DFT results

Q: What does PBEsol give for the (100) surface of C54 TiGe2 (space group Fddd) (5.0 Å film)?
A: The average nearest-neighbor distance ⟨dNN⟩ is 2.506 Å, the distance between the top and bottom atomic planes of the slab is 3.427 Å and the smallest interatomic separation is 2.461 Å.

Q: What does PBE give for the (010) surface of ZnWO4 (space group P2/c) (17.5 Å film)?
A: The average nearest-neighbor distance ⟨dNN⟩ is 1.882 Å, the distance between the top and bottom atomic planes of the slab is 16.06 Å and the smallest interatomic separation is 1.801 Å.

Task: estimate the MACE-MPA-0 (machine-learned potential) result for WGeSi (space group P4/mmm).
Answer: formation energy per atom -0.10 eV per atom

Q: What does PBE+D3(BJ) give for the (110) facet of GaAlN₂ (space group P4/mmm) (4.1 Å film) (remark: doubtful: it includes the strain energy of another functional's geometry)?
A: The specific surface energy is 1.65 J/m².

Q: What does LDA give for substitutional Bi on the Te site (Bi_Te) (site 2 of 2) in Zn₂STe (space group P3m1) (1 in 8) (remark: doubtful: the moment doesn't fit the electron count, so bands are partly filled on this k-mesh)?
A: The net spin magnetic moment per cell is 0.566 μ_B and the largest atomic spin magnetic moment is 0.246 μ_B.

Task: estimate the LDA result for the (100) surface of InAl2As2Sb (space group Imm2) (4.2 Å film).
Answer: theoretical electronic band gap 1.47 eV

Task: estimate the PET-OMAD-S+D3(BJ) (machine-learned potential) result for CuAlI₄ (space group C2/m).
Answer: lowest zone-center optical phonon frequency (negative if imaginary) 52.22 cm^-1

Task: estimate the PBEsol result for the (100) facet of ZrSiO₄ (space group I4̄m2) (7.4 Å film).
Answer: theoretical Eg^dir 3.519 eV

Q: What does LDA give for a (100) film of Pt2GeSi (about 7 Å thick (on the ordered crystal's own axes), with Sn for the outermost Ge)?
A: The vacuum work function is 4.94 eV.

Task: estimate the SevenNet-0 (machine-learned potential) result for the neutral O interstitial (Oᵢ) in Ge₃Si₃N₈ (space group R3) (28-atom cell, from the pure elements).
Answer: formation enthalpy 1.21 eV

Task: estimate the SevenNet-l3i5 (machine-learned potential) result for the (001) surface of Sr2CuO3 (space group Immm) (12.5 Å film).
Answer: specific surface energy 0.59 J/m²

Task: estimate the RPBE result for a free-standing 2D crystal of GeSe.
Answer: EA 3.24 eV

Q: What does PBE give for the neutral C interstitial (Cᵢ) in Hf₂S (space group P6₃/mmc) (24-atom cell, Hf-rich) (remark: doubtful: it includes the strain energy of another functional's geometry)?
A: The formation enthalpy is -1.60 eV.

Task: estimate the r²SCAN result for substitutional Ge on the B site (Ge_B) (next to 4 N) in B₄N₃As (space group Pmm2) (12.5% Ge).
Answer: cell parameter a 2.946 Å, lattice parameter b 5.715 Å, c-axis length 4.045 Å, mean distance between the dopant and its 4 nearest neighbours 1.995 Å and change in average atomic volume 11.44 %

Q: What does LDA give for the (110) facet of zinc-blende GaAs (22.4 Å film)?
A: The theoretical electronic band gap is 0.41 eV.
When bulk GaAs (F-43m) is measured, the band gap is 1.4 eV (300 K).

Task: estimate the PBEsol result for the (101̄0) facet of IrCo₃Ni₂ (space group P3̄m1) (6.6 Å film).
Answer: density of states within about 0.2 eV of the Fermi energy 1.513 states/eV per atom, DOS spin polarization near EF -54.26 % and largest atomic spin magnetic moment 1.876 μ_B

Task: estimate the HSE06@PBE result for a thin (110)-oriented layer of HfSnS₄ (about 8 Å thick ({100} on the underlying cubic axes), with Se for the outermost S).
Answer: EA 4.97 eV

Task: estimate the MS2 result for the (100) facet of stishovite (SiO₂) (10.5 Å film).
Answer: ionisation energy 8.85 eV
Experimentally, SiO2 (amorphous) has an ionisation energy of 9.4 eV.

Q: What does SCAN give for the (101) facet of Hf₂Si (space group I4/mcm) (10.0 Å film)?
A: The vacuum work function is 3.48 eV.

Task: estimate the PBEsol result for substitutional Mn on the Fe site (Mn_Fe) in FeCo₃Ni₃Ge (space group P4mm) (1 in 4).
Answer: cell parameter a 3.512 Å, c-axis length 6.955 Å, mean distance between the dopant and its 12 nearest neighbours 2.462 Å and change in average atomic volume -0.177 %

Q: What does PBE give for the (110) facet of HgZnO₂ (space group Cmmm) (18.3 Å film)?
A: The specific surface energy is 0.23 J/m².

Q: What does HSE06@PBE give for the (010) facet of Al₂GaP₂As (space group Imm2) (5.9 Å film)?
A: The theoretical electronic band gap is 0.86 eV.

Q: What does PBE give for D023 ZrAl₃ (remark: doubtful: it relaxed to a cell whose proportions differ from the given one's by over 8%)?
A: The density of states within about 0.4 eV of the Fermi energy is 0.261 states/eV per atom.

Q: What does PBEsol give for Ga₃Al₂AsSb₄ (space group Imm2)?
A: The transverse sound velocity vt of the polycrystalline aggregate is 2.527 km/s and the θD from the mean sound velocity is 276.9 K.

Q: What does PBE give for the (001) facet of bcc Fe (4.2 Å film)?
A: The density of states within about 0.2 eV of the Fermi energy is 1.222 states/eV per atom, the DOS spin polarization near EF is -69.26 % and the largest atomic spin magnetic moment is 2.916 μ_B.

Task: estimate the r2SCAN+rVV10 result for substitutional Ga on the Si site (Ga_Si) in orthorhombic ZnSiN₂ (space group Pna2₁) (25% Ga).
Answer: largest atomic spin magnetic moment 0.154 μ_B

Task: estimate the PBEsol result for Bi substituting for Sn in Si2GeSn (space group P-4m2) (under +2% of biaxial strain in the (001) plane, 1 in 8).
Answer: theoretical electronic gap between occupied and empty levels 0.000 eV

Q: What does PBE give for a neutral Co vacancy (V_Co) in CoPd (space group R3̄m) (32-atom cell)?
A: The density of states within about 0.4 eV of the Fermi energy is 1.264 states/eV per atom, the DOS spin polarization near EF is -71.37 %, the net spin magnetic moment per cell is 32.39 μ_B and the largest atomic spin magnetic moment is 1.943 μ_B.

Task: estimate the PET-OMat-S (machine-learned potential) result for Ta₄SiC₃ (space group Pm3̄m).
Answer: ΔH_mix relative to TaC (Fm3̄m) and TaSi (Fm3̄m) 349.7 meV/atom

Q: What does PBE give for BaCaTiNbO₆ (space group Pmmm)?
A: The volume is 13.0 Å^3/atom.

Task: estimate the SevenNet-l3i5+D3(BJ) (machine-learned potential) result for MgZnF₄ (space group I4₁md).
Answer: formation energy per atom -2.98 eV per atom

Q: What does PBE give for GeC₃ (space group P4̄m2) (remark: doubtful: the cell and its end members may not have kept one structure)?
A: The ΔH_mix from the Fd3̄m end members Ge and C is 830.2 meV/atom.